{"compound": "solid Hf2(C8H20N2Si)4 (C8H20N2Si has SMILES CC(C)[N-][Si](C)(C)[N-]C(C)C)", "system": "hypothetical molecular crystal built by substitution into the Zr analogue's structure, P21/c, 4 f.u. per primitive cell", "method": "rev-vdW-DF2", "average length of the Hf–N bonds [Å]": 2.182, "average distance between bridged Hf atoms [Å]": 3.487, "shortest intermolecular H···H distance [Å]": 2.02, "closest intermolecular C···H contact [Å]": 2.73, "shortest intermolecular C···C distance [Å]": 3.50}
{"compound": "solid Hf(C7H13N2)2(NEt2)2 (C7H13N2 has SMILES CN=C(C)C=C(C)[N-]C)", "system": "hypothetical molecular crystal built by substitution into the Zr analogue's structure, P21/c, 4 f.u. per primitive cell", "method": "rev-vdW-DF2", "average length of the Hf–N bonds [Å]": 2.200, "shortest intermolecular H···H distance [Å]": 2.13, "closest intermolecular C···H contact [Å]": 2.70, "shortest intermolecular C···C distance [Å]": 3.47}